First-principles data

Calculations on rhombohedral perovskite LaCoO₃ with HSE06 hybrid DFT yield a calculated direct band gap of 2.74 eV. Experiment gives LaCoO3 (R-3c) a band gap of 0.8 eV (perovskite, approximate value).

With r2SCAN meta-GGA, we obtain for Ba₃Cu₃Sc₃InO₁₂ (I222) a calculated direct band gap of 2.13 eV.